Simulation summary

At the HSE06 level, a Cu_{i}⁰ center in tetragonal RuPt2CuAl2 (No. 115) (pure-element reservoirs, 24-atom supercell) (remark: doubtful: it includes the strain energy of another functional's geometry) shows a defect formation energy of -1.54 eV.

At the rVV10 level, a Ni_{Pd}⁰ center in cubic WPdNi4 (No. 216) (pure-element reservoirs, 24-atom supercell) shows a defect formation energy of 0.39 eV.